crystal & case & functional & remark & Franck–Condon level for +1 → 0 above the valence band top of 4H-SiC [eV] & Franck-Condon shift in the final state of the +1 → 0 charge transition [eV] & total mass-weighted displacement, +1/0 [amu^½ Å] \\
\hline
O vacancy near the nitrided SiO$_{2}$/4H-SiC interface (polar faces) & 2.3 Å into the amorphous SiO2 from interface 2, the C face, (000-1), of 4H-SiC against nitrided SiO2, at a site bonded to 2 Si & DFT-HSE06 & one site in one model; a metastable level; this method missed its lab check; includes rebonding & 3.71 & 3.07 & 11.0 \\